Computed values

Calculations on CuMgBa (space group P4/nmm, No. 129) (in the BaMgAu lattice) with DFT-r2SCAN (remark: without LO-TO splitting) yield an ω_max(Γ) of 239 cm^-1.

With DFT-PBEsol, we obtain for MgTi (space group P4/nmm, No. 129) a density of electronic states g(E) within roughly 0.2 eV on either side of the Fermi level of 0.574 states/eV per atom, a direction-averaged ω_p of 3.600 eV, an unscreened plasma energy in the basal plane of 3.997 eV, a ħω_p,c of 2.631 eV, a direction-averaged ρλ of 19.49 10⁻¹⁶ Ω m² and a ρλ perpendicular to the c-axis of 15.26 10⁻¹⁶ Ω m².

With DFT-PBEsol, we obtain for Cu₂SrO₂ (space group I4₁/amd, No. 141) (-2% [001] uniaxial strain) a minimum optical phonon frequency ω_min at the Γ point (imaginary modes negative) of 53.89 cm^-1, a mean phonon thermal conductivity κ_ph at a temperature of 300 K of 1.617 W/(m K), a lattice thermal conductivity perpendicular to the c axis at 300 K of 1.480 W/(m K), a phonon thermal conductivity along the c-axis at 300 K of 1.890 W/(m K) and an average κ_L at 300 K (isotopically pure) of 1.620 W/(m K).

With DFT-PBEsol, we obtain for Al₂GaBP₄ (space group R3m, No. 160) ((0001) biaxial strain, ε = -2.4%) (remark: doubtful) an ε(0) of 11.